Calculated properties

According to harmonic transition-state theory on RPBE//rev-vdW-DF2, the reaction hfac* → CHC(CF3)O* + CF3CO* on Ru(0001) (hfac: hexafluoroacetylacetonate) has a 200 °C forward rate constant, log10(k/s⁻¹) of 8.8, a 300 °C forward rate constant, log10(k/s⁻¹) of 9.7, a 400 °C forward rate constant, log10(k/s⁻¹) of 10.3 and a log10 of the site-normalized backward rate constant in s⁻¹ at unit coverages, 300 °C of 5.5. According to r2SCAN on r2SCAN+rVV10 geometries, a Cl atom (in ClOS; bonded to S) of reacted SOCl2 (split into ClOS (on Si) and Cl (on Si)) on Si(100)-(2×1):H with H–Si–Si–H dimers (coverage 0.85 per nm²) (remark: other products may be lower; less sure, as electrons probably drifted into a level that the hole pulls down) has a Bader atomic charge q(Cl) in the core-hole final state, hole charge counted of 0.22 e and a core-hole-induced increase in the adsorbate's Bader electron count (overestimates CT) of 0.21. According to DD-PBE0, N on O's site in amorphous In-Zn oxide (In:Zn = 1:5) (at an O site originally bonded to Zn at 1.94 Å, In at 2.09 Å, In at 2.25 Å, Fermi level at the conduction band minimum, against ½N2 and ½O2) (remark: a learned potential made the glass; not checked against measurements, and a related check on crystals missed; a single hole may be bound too weakly; one site in one model; may include the glass's own relaxation) has an energy required to form the defect in charge state 0 of 4.64 eV. According to ωB97M-V//r2SCAN+rVV10, the reaction OH* + CF3COOH → O2CCF3* + H2O (surface group's replacement) on OH-covered a-SiO2 with 4.1 OH nm⁻² (1.45 nm² cell) (remark: not checked against measurements; one patch of a glass that a learned potential made) has an adsorption energy before reaction (negative if bound) of -0.99 eV, a reaction energy ΔE, separated reactants → separated products of 0.04 eV, a reaction energy at the most stable site found, from separated reactants to separated products of -0.08 eV, a reaction energy ΔE, separated reactants → adsorbed products (before desorption) of -0.45 eV and a desorption energy of the gas-phase product of 0.49 eV. According to r2SCAN ΔSCF, an O atom (neighbours Zn at 1.99 Å (which has 4 O), In at 2.12 Å (5 O), In at 2.16 Å (5 O)) in amorphous In-Ga-Zn oxide (In:Ga:Zn = 5:1:6) (defect-free, quenched sample 2) (remark: not checked against measurements; a learned potential made the glass) has an O 1s XPS binding energy shift vs. the mean over O atoms in the defect-free film of -0.50 eV. According to r2SCAN, an interstitial O2 molecule in amorphous In-Ga oxide (In:Ga = 1:2) (at a site beside a void where it rests at charge 0 as a triplet O2 molecule, with O bonded to no metal, and O bonded to no metal) (remark: a learned potential made the glass; not checked against measurements, and a related check on crystals missed; one site in one model) has an Ec − ε(0/-) of 0.31 eV. At the optB88-vdW//rev-vdW-DF2 level, SiO* on Si-terminated PtSi(011) (setting with b < a < c) (remark: the same calculation in rev-vdW-DF2 missed its lab check) shows a surface binding energy of the adsorbate, Eb (negative if bound) of -2.55 eV and a formation energy taking H2O(g), SiH4(g) and H2(g) as reference states of -1.32 eV. According to rev-vdW-DF2//r2SCAN+rVV10, the etch step (*Si)Si(OH)3 + H2O(g) → *SiH + Si(OH)4(g) (H2O breaking the last Si-Si back bond; once the site has reacted with 2 H2O) on Si0.5Ge0.5(100)(2×1) with two H per dimer (one on each atom) (at the Si that starts bonded to O at 1.63, O at 1.64, O at 1.65 and Si at 2.36 Å, whose 2.36 Å bond breaks, 1.22 nm² cell) (remark: r2SCAN+rVV10 missed its lab check on barriers; one random arrangement of the alloy) has an energy barrier from the adsorbed reactants to the transition state of 1.40 eV and a barrier height relative to the separated reactants of 0.96 eV. According to ωB97X-D3(BJ), gaseous SiBrI3⁻ (doublet, anion of: bromotriiodosilane) has a lowest integrated spin density on a single I atom (Hirshfeld partitioning) of 0.08 and a max. Hirshfeld spin on any one I atom of 0.28. At the HSE06 level, free-standing 2H-MoS2 ML with Cr at one Mo site and an H atom adsorbed beside it (remark: may be a broken-symmetry spin state; such sites, shapes and spins missed their lab check) shows a N_↑ − N_↓ (q = +1) of 0.0 μB and a N_↑ − N_↓ (q = 0) of 1 μB. According to PBEsol ΔSCF on r2SCAN+rVV10 geometries, a C atom (in C2H5O3Zn; bonded to 3 H and C) of the adsorbed product of the step O-ZnEt* + O3 → O-Zn(OOOEt)* (earlier: ZnEt2 binds at O-H and loses Et as C2H6) on hydroxylated (0001) surface of wurtzite ZnO with 5.6 bridging OH groups per nm² (coverage 0.92 per nm²) (remark: its lab check passed, but had no case like this; the slab has an unscreened polarization field; the slab's own field lowers the top's lines by roughly 0.2 eV against the substrate's; the product may have lower forms) has a C 1s core ionization energy (relative to the vacuum level of the surface with no adsorbate, calibrated using one experimental peak) of 288.44 eV. At the r2SCAN level, Cl at an interstitial site in amorphous In-Ga-Zn oxide (In:Ga:Zn = 2:1:2 at. ratio) (at a site where it rests at charge -1 as a chloride ion, with Cl bonded to Zn at 2.33 Å, In at 2.78 Å, Fermi level at the conduction band minimum, against ½Cl2) (remark: a learned potential made the glass; not checked against measurements; one site in one model) shows an energy required to form the defect in charge state -1 of -1.30 eV. According to rev-vdW-DF2, the reaction Mo(cyclo[CCHCHCHCH])* → Mo* + cyclo[CCHCHCHCH]* on Si-terminated Mo3Si(110) (remark: a much lower path may exist) has a Mo-C bond length in the transition state (breaking bond) of 2.82 angstrom, a ν‡ (magnitude of the imaginary frequency, fixed slab) of 123 cm^-1, a net atomic Bader charges summed over the adsorbate in the transition state of -0.77 e and an E_ZPE(TS) − E_ZPE(IS) of -0.07 eV. According to scalar-relativistic Hartree-Fock, the isolated neutral Rh–Sb diatomic system (lowest electronic state found, head-on collision, by centre-of-mass energy) (remark: not checked against measurements) has a distance of closest approach r0 at E = 3000 eV of 0.515 angstrom. According to detailed balance with unit sticking on RPBE//rev-vdW-DF2, CH3CHNCH3 on a ScSi(010) surface terminated by both Sc and Si atoms (indexed with c < a < b) (remark: the same calculation in rev-vdW-DF2 missed its lab check on binding energies; the program warned about an electronic state) has a base-10 logarithm of the desorption rate constant in s⁻¹ at 200 °C of 10.2, a base-10 logarithm of the desorption rate constant in s⁻¹ at 300 °C of 11.5 and a base-10 logarithm of the desorption rate constant in s⁻¹ at 400 °C of 12.3. At the PBEsol on r2SCAN+rVV10 geometries level, a free-standing (011) film of 8 cation layers cut from polar orthorhombic (Pca21) Hf0.5Zr0.5O2 (polar axis c, Hf and Zr in alternate planes, with 1 NH3 taken up on each face per 37 Å² cell) (remark: not checked against measurements; includes the effect of the field from its faces' net charge; it may have no barrier to the lower form; only metastable) shows a slab energy in excess of the bulk crystal and free NH3 at 0 K, divided by the total area of both surfaces of 1.141 J/m^2 and an E − E_ref (ref.: bulk monoclinic P21/c with isolated NH3 at 0 K) of 388.8 meV per cation. At the rev-vdW-DF2//r2SCAN+rVV10 level, the etch step *Ta + *OH + HF(g) → *Ta-F + H2O(g) (HF turning OH into H2O) on amorphous Ta2O5 with 4.7 OH per nm² (at a site with one Ta that starts bonded to O at 1.88, O at 1.93, O at 1.98, O at 2.01, O at 2.02 and O at 2.14 Å, 1.27 nm² cell) (remark: not checked against measurements; a higher saddle may lie on the way; one patch of a glass that a learned potential made; the saddle covers only a later part of the step; the surface is metastable, as it has a lower form) shows an energy barrier from the adsorbed reactants to the transition state of 0.39 eV and a barrier height relative to the separated reactants of -0.48 eV. According to r2SCAN on PBEsol geometries, a random distribution of Si on the V sublattice of VSi2 (P6222) (12.2 per 100 lattice sites, or 37% of the V sites) (remark: the lattice partly rebuilt itself on relaxing; not fully relaxed) has an approx. V share of PDOS(EF) of 73 % and an approx. Si share of PDOS(EF) of 27 %. At the r2SCAN+rVV10 level, an a-HfO2 surface after ligand exchange of 5.0 OH/nm² by Br, starting from 6.7 OH/nm² (1.20 nm² cell) (remark: a rebuilt layer, which a real surface needn't reach; one patch of a glass that a learned potential made) shows a shift of the vacuum level from the unmodified surface, relative to the potential deep in the slab of 1.98 eV. At the LC-ωPBE-D3(BJ)/SMD//B3LYP-D4 level, the aqueous reaction with reactants H2O2 and Ge(OH)(SiH3)3 and products H2O and Ge(OH)(SiH3)2(OSiH3) (undissociated molecules at 1 mol/L in pure water, no explicit solvent) (remark: checked against only a few measurements) shows a G(products) − G(reactants) at 25 °C of -433.0 kJ/mol. At the PBEsol ΔSCF on r2SCAN+rVV10 geometries level, a C atom (bonded to 3 C, and to Mo of the surface) of intact adsorbed benzaldehyde on clean Mo(110) (coverage 0.89 per nm²) (remark: not checked against measurements) shows a core-level C 1s binding-energy shift (relative to C bonded to 3 C in gaseous benzaldehyde, after adding the adsorbate-free surface's work function) of -1.46 eV. According to r2SCAN, an O atom (bonded to 4 Zn; 2.70 Å from the defect) at an O vacancy holding one H (charge +1; as H on metal; the missing O was bonded to 2 In and 1 Zn; nearest metals In at 2.1 Å, Zn at 2.5 Å, In at 2.6 Å, Zn at 2.9 Å and Zn at 3.7 Å) in low-density amorphous InGaZnO4 (4.75 g/cm³) (remark: such values missed their lab check; a learned potential made the glass) has a ¹⁷O quadrupole coupling constant (C_Q) of 2.32 MHz and a ηQ of 0.61. At the ωB97M-V//ωB97X-D3(BJ) level, gaseous Rh(EtCp) (name: (ethylcyclopentadienyl)rhodium) shows a GS spin multiplicity of 3. According to ωB97X-D3(BJ), the gas-phase reaction MoCl5 + SiF(OH)(OSiH3)2 → Mo(OSiF(OSiH3)2)Cl4 + HCl (second reactant: a molecular model of a silanol beside a fluoride; surface modeled: silica) has a R_Mo–Cl (reacting bond in reactant 1) of 2.28 angstrom, a Mayer's bond order for the reacting molybdenum-chlorine bond in the first-listed reactant of 1.13, a net charge on the Mo atom in reactant 1 by Hirshfeld partitioning of 0.65 e, a R_H–O (reacting bond in reactant 2) of 0.96 angstrom and a Mayer bond order of the reacting H-O bond in the second reactant of 0.93.